DFT results

Cs2NaSb in P63/mmc; HSE06; calculated smallest direct band-gap energy Eg,dir 1.06 eV; calculated band gap including spin-orbit coupling 0.88 eV; calculated direct band gap with SOC 0.88 eV
ZnGa8Al2 in C2/m; r2SCAN; B0 61 GPa
Ta2WCr in Fm-3m; r2SCAN; ε2^inter(3 eV) 19; ε2^inter(5 eV) 15
VRuIrGa in F-43m; r2SCAN; average Bader volume per V atom 8.9 Å^3; average Bader volume per Ru atom 16.0 Å^3; average Bader volume per Ir atom 19.0 Å^3; average Bader volume per Ga atom 10.4 Å^3
Zr6NbAu in I4/mmm; r2SCAN; second-order elastic constant C11 151 GPa; second-order elastic constant C12 78.3 GPa; second-order elastic constant C13 95.8 GPa; second-order elastic constant C33 128 GPa; second-order elastic constant C44 45.2 GPa; second-order elastic constant C66 46.2 GPa
Zr3Ni8In in R3m; r2SCAN; ⟨q_Bader⟩(Zr) 1.51 e; ⟨q_Bader⟩(Ni) -0.59 e; ⟨q_Bader⟩(In) 0.15 e
V3W2O12 in Pbcn; r²SCAN+U; average Bader volume per V atom 8.3 Å^3; average Bader volume per W atom 9.2 Å^3; average Bader volume per O atom 17.1 Å^3
La2Mn3IrSi4 in P-4m2; r2SCAN; modulus of elasticity in shear 68.7 GPa; E 168 GPa; Poisson's ratio σ 0.23; ρ 6.82 g/cc; bulk modulus (K) 102 GPa; universal anisotropy factor AU 0.22
Na2NiO2 in Cmc21; r²SCAN+U; modulus of elasticity in shear 31.5 GPa; E 83.9 GPa; Poisson's ratio σ 0.33; ρ 3.91 g/cc; bulk modulus (K) 79.5 GPa; universal anisotropy factor AU 6.8
Mg3Hf2Ni2 in Cmmm; r2SCAN; real part of the dielectric constant at a wavelength of 633 nm -7.6; Im(ε) at 633 nm 21
RbCoPuCl6 in P312; r²SCAN+U; normalized first moment of the occupied Pu 5f projected density of states about the VBM -0.56 eV; 3p-projected electron count per Cl site in the occupied bands 5.5; normalized first moment of the occupied Cl 3p projected density of states about the VBM -2.78 eV
Th3AlC3 in P4/mmm; r2SCAN; average Bader volume per Th atom 21.4 Å^3; average Bader volume per Al atom 15.7 Å^3; average Bader volume per C atom 17.8 Å^3